DFT results

Within DFT (LDA), HT-TiPtGe (010) (7.7 Å thin film) is found to have a density of states within about 0.2 eV of the Fermi level of 0.831 states/eV per atom.
Within DFT-r2SCAN, the (11-20) surface of V2CSn MAX phase [P63/mmc] (7.7 Å film) is found to have a density of states within about 0.2 eV of the Fermi level of 0.771 states/eV per atom.